We ran DFT-r2SCAN on HgPtS2 (space group P2_1/c, monoclinic) and found that its mass density is 9.03 g/cc, its energy relative to competing phases is 15 meV/atom and its crystal binding energy relative to isolated atoms is 3.39 eV/atom.

We ran QSGW with the vertex on Cd3TeSe2 (space group P3m1, trigonal) and found that its quasiparticle band gap from QSGW including vertex corrections is 1.37 eV and its minimum vertical gap E_g,dir at the vertex-corrected QSGW level is 1.37 eV.

We ran DFT-r2SCAN on the (0001) surface of MnRh2Ga2Al2 (space group R-3m) (remark: on (0001), next to Ga and Rh) and found that its r2SCAN E_act for surface dissociation of H2 (gas-phase initial state) is 0.53 eV, its dissociative chemisorption energy of H2 with fragments on neighbouring sites at the r²SCAN level is -0.39 eV and its E_TS(H2 dissociation, r²SCAN) is 0.53 eV.

We ran DFT-HSE06 on Ag4HgGe2S7 (space group Cc, monoclinic) and found that its total magnetic moment per atom is 0.00 μ_B/atom.